First-principles data

r²SCAN+rVV10 gives the reaction [C4H11O3Si]* + Ru(tmm)(CO)3 → [C4H11O3Si]Ru(tmm)(CO)2* + CO (Ru(tmm)(CO)3 = tricarbonyl(trimethylenemethane)ruthenium) at a full inhibitor layer of butyltrihydroxysilane (bound by Si(nBu)(OH)3 → SiC4H11O3* + H*; 2.8 per nm²) on methylated amorphous SiO2 (a model of SiOCH), with 2.8 Si-CH3 and 1.4 OH per nm² (1.45 nm² cell) (remark: not checked against measurements; an unconfirmed saddle; one patch of a glass that a learned potential made; the slab may have a lower form) a saddle-point energy relative to the isolated reactants of 1.29 eV and an activation energy from the adsorbed state of 1.91 eV.

optB88-vdW//r²SCAN+rVV10 gives the reaction [C6H5S]* + HfCl4 → Cl* + [C6H5S]HfCl3 at a full inhibitor layer of benzenethiol (bound by PhSH + NH2* → C6H5S* + NH3; 3.4 per nm²) on amorphous Si3N4 with 4.3 NH2 and 4.3 NH per nm² (1.16 nm² cell) (remark: not checked against measurements; its edge-sharing tetrahedra may be unusually reactive; one patch of a glass that a learned potential made; the slab has a lower form) a saddle-point energy relative to the isolated reactants of 1.49 eV, an activation energy from the adsorbed state of 2.08 eV, a final-state energy with products adsorbed, relative to reactants at infinite separation of 0.06 eV and a reaction energy from the separated reactants to the separated products of 0.73 eV.